| Crystal | Space group | Method | Remark | Heat of formation [eV per atom] |
|---|---|---|---|---|
| SiGe | P63/mmc | DFT-r2SCAN | - | 0.47 |
| SnGe2SiO8 | Cmm2 | SevenNet-0+D3(BJ) (machine-learned potential) | - | -1.96 |
| TiVSi4 | Amm2 | DFT-PBE | doubtful: it includes the strain energy of another functional's geometry | -0.41 |
| Bi4NiPdCs4 | C2/m | DFT-PBE | doubtful: it includes the strain energy of another functional's geometry | -0.31 |
| PdNi2Co | P3m1 | MACE-MPA-0 (machine-learned potential) | - | 0.09 |
| Ba2NbPbO6 | P4/mmm | DFT-PBEsol | - | -2.41 |
| AgLiClBr | P3m1 | DFT-PBEsol | - | -1.05 |
| Nb3Ti2CN4 | Immm | DFT-PBEsol | - | -1.35 |
| Ti3SrBa2O9 | Cmmm | DFT-PBE | doubtful: it includes the strain energy of another functional's geometry | -3.09 |
| MnCrO4 | Cmmm | DFT-PBEsol | - | -1.88 |
| AlScGaInO6 | R3 | DFT-PBE | doubtful: it includes the strain energy of another functional's geometry | -2.41 |
| NiAu2Fe | P4/mmm | DFT-PBEsol | not the ground state | 0.16 |
| Zr2SiPb | Pmn21 | DFT-PBEsol | - | -0.50 |
| Cu7AgO4 | P2/m | MACE-MPA-0+D3(BJ) (machine-learned potential) | - | -0.38 |
| AlFeHo | Amm2 | DFT-PBE | - | -0.31 |
| Bi6PbSe10 | R-3m | DFT (LDA) | - | -0.44 |